First-principles data

HSE06+BSE predicts that O2Si (#4) has a binding energy of the first direct exciton of 1.349 eV and an index of refraction at 589 nm (excitons included) of 1.549. Measurements on O2Si (amorphous, fused quartz) find a refractive index of 1.46 (visible). Measurements on O2Si (α-quartz, P3121) find an exciton binding energy of 0.6 eV (single crystal, approximate, absorption edge minus first exciton peak).

HSE06+BSE gives TlSbF6 (R-3) a binding energy of the first direct exciton of 1.821 eV, an optical gap (lowest bright exciton) of 3.860 eV and an index of refraction at 589 nm (excitons included) of 1.744.

G0W0+BSE predicts that B4Ga3O12Y (#155) (at 16 GPa) has a binding energy of the first direct exciton of 0.984 eV and an index of refraction at 589 nm (excitons included) of 1.829.

HSE06+BSE predicts that BCa2FO3 (#167) (same cell size and shape as Cd2BO3F) has a binding energy of the first direct exciton of 1.496 eV and an index of refraction at 589 nm (excitons included) of 1.466.